Computed values

* YSc3Ni4 intermetallic (R-3m), (10-10) slab, 3.8 Å film: HSE06 near-Fermi-level density of states (DOS, window half-width ≈ 0.2 eV) 0.557 states/eV per atom
* VRu3 intermetallic (P63/mmc): r2SCAN+SOC near-Fermi-level density of states (DOS, window half-width ≈ 0.2 eV) 1.316 states/eV per atom
* TaWC2 (tantalum tungsten carbide), slab model of the (11-20) surface, about 7 Å thick: HSE06 near-Fermi-level density of states (DOS, window half-width ≈ 0.2 eV) 0.377 states/eV per atom
* Mg3Y4Bi intermetallic (R-3m), (11-20) slab, 10.6 Å film: HSE12s near-Fermi-level density of states (DOS, window half-width ≈ 0.2 eV) 0.763 states/eV per atom
* Sc4SiPS2, slab model of the (100) surface, about 10 Å thick, with Al for the outermost Sc: HSE06 (remark: doubtful) near-Fermi-level density of states (DOS, window half-width ≈ 0.2 eV) 0.198 states/eV per atom
* Ca3FeN3 (Cmcm), (110) surface, 12.8 Å film: vdW-DF-cx near-Fermi-level density of states (DOS, window half-width ≈ 0.2 eV) 0.362 states/eV per atom, spin polarization near EF 20.09 %, largest local magnetic moment (spin contribution) 2.188 Bohr magnetons
* ScNiSi3 (Cmmm), (100) surface, 7.6 Å film: vdW-DF-cx near-Fermi-level density of states (DOS, window half-width ≈ 0.2 eV) 0.486 states/eV per atom
* V, (111) film, about 8 Å thick, with Ta for the outermost V: HSE06 near-Fermi-level density of states (DOS, window half-width ≈ 0.2 eV) 1.137 states/eV per atom
* Au3InSb2 (gold indium antimonide) (I4/mmm): BEEF-vdW near-Fermi-level density of states (DOS, window half-width ≈ 0.2 eV) 0.417 states/eV per atom
* Ni4Au2Sn7 intermetallic, slab model of the (001) surface, about 8 Å thick (on the ordered crystal's own axes), with In for the outermost Sn: HSEsol near-Fermi-level density of states (DOS, window half-width ≈ 0.2 eV) 0.461 states/eV per atom
* LaPt2PdSi2 (lanthanum platinum palladium silicide) (P-3m1), (11-20) slab, 10.5 Å film: r2SCAN near-Fermi-level density of states (DOS, window half-width ≈ 0.2 eV) 0.438 states/eV per atom
* Ti4Pd4Zn (I4/mmm), (001) surface, 7.6 Å film: LDA near-Fermi-level density of states (DOS, window half-width ≈ 0.2 eV) 1.254 states/eV per atom
* Ba3Ag2Sn2 intermetallic, slab model of the (001) surface, about 8 Å thick (on the ordered crystal's own axes), with Si for the outermost Sn: r2SCAN near-Fermi-level density of states (DOS, window half-width ≈ 0.2 eV) 0.616 states/eV per atom
* TiCoP (titanium cobalt phosphide) (Pnma), (001) slab, 10.2 Å film: HISS near-Fermi-level density of states (DOS, window half-width ≈ 0.2 eV) 0.185 states/eV per atom
* Nb2W2Mo (Fmm2), (010) surface, 4.5 Å film: r2SCAN near-Fermi-level density of states (DOS, window half-width ≈ 0.2 eV) 1.058 states/eV per atom
* Mg3Ir2PdIn3 intermetallic, slab model of the (10-10) surface, about 13 Å thick (on the ordered crystal's own axes), with Al for the outermost In: PBEsol near-Fermi-level density of states (DOS, window half-width ≈ 0.2 eV) 0.419 states/eV per atom
* Hf2Zn2Ga intermetallic (Cmmm): r2SCAN+rVV10 near-Fermi-level density of states (DOS, window half-width ≈ 0.2 eV) 0.410 states/eV per atom
* SrAgBi intermetallic (R-3m), (11-20) slab, 10.0 Å film: optPBE-vdW near-Fermi-level density of states (DOS, window half-width ≈ 0.2 eV) 0.257 states/eV per atom
* UNI (P4/nmm), 2D sheet, 1 layer: rVV10 (remark: doubtful) near-Fermi-level density of states (DOS, window half-width ≈ 0.2 eV) 1.189 states/eV per atom, spin polarization near EF 100 %
* Heusler TaNi2Al, (110) slab, 6.3 Å film: PBEsol near-Fermi-level density of states (DOS, window half-width ≈ 0.2 eV) 0.926 states/eV per atom
* Sr2Mn3As2O2 (I4/mmm), (100) slab, 5.8 Å film: HSE06 near-Fermi-level density of states (DOS, window half-width ≈ 0.2 eV) 0.164 states/eV per atom, spin polarization near EF 88.05 %, largest local magnetic moment (spin contribution) 4.034 Bohr magnetons
* VSn2 intermetallic (I4/mcm), (101) slab, 6.2 Å film: HSE06 near-Fermi-level density of states (DOS, window half-width ≈ 0.2 eV) 0.094 states/eV per atom, spin polarization near EF 16.76 %, largest local magnetic moment (spin contribution) 2.018 Bohr magnetons
* SnHgS2 (tin mercury sulfide) (P-1): PBEsol near-Fermi-level density of states (DOS, window half-width ≈ 0.2 eV) 0.349 states/eV per atom
* Z-phase TaCrN (P4/nmm), (100) slab, 7.5 Å film: TM near-Fermi-level density of states (DOS, window half-width ≈ 0.2 eV) 0.708 states/eV per atom